First-principles data

r²SCAN on HSE06 geometries predicts that F on O's site next to Sc on Hf's site in HfO2 [Pca21] (charge -1, spin 1/2, on the O site with 3 Hf at a mean 2.10 Å, about C1 symmetry, nucleus: Hf with 7 O at 2.04 to 2.26 Å, 5.93 Å from the atom with the most spin) (remark: hardly checked against measurements for such a metal; this charge is never the stable one; the electron may be partly the host's own; the orbital term is left out, and may be large; the isotropic part lacks core polarization) has a ¹⁷⁷Hf Fermi contact hyperfine interaction of 14.2 MHz and a ¹⁷⁷Hf anisotropic hyperfine parameter b (A∥ = a + 2b) of 0.36 MHz.